r²SCAN gives SrNiAl4Si2 (P4/mmm) a nearest-neighbour spacing d(Si–Si) of 2.39 Å, a minimum Ni–Al interatomic distance of 2.46 Å and a minimum Sr–Si interatomic distance of 3.18 Å.
r2SCAN+rVV10 gives Ag2CdSnS4 (I-42m) a Vzz at the S nucleus of 11.3 ×10²¹ V/m², an EFG asymmetry parameter η at the S site of 0.46, a S quadrupolar coupling constant CQ (absolute value) of 18.9 MHz and a frequency of the uppermost S NQR line of 9.78 MHz.